Compound, Symmetry, Theory, Frequency of the lowest-lying optic mode at the zone centre [1/cm], Highest zone-centre vibrational frequency including the LO shift [1/cm]
elpasolite Cs2LiLaCl6, Fm-3m, r2SCAN+rVV10, 29, 295
NaBaP, "P-62m, No. 189", r2SCAN+rVV10, 70, 263
ReSi2CN3, "R3m, No. 160", r2SCAN+rVV10, 135, 1057
KLaCdAs2, "Cmc21, No. 36", r2SCAN+rVV10, 55, 204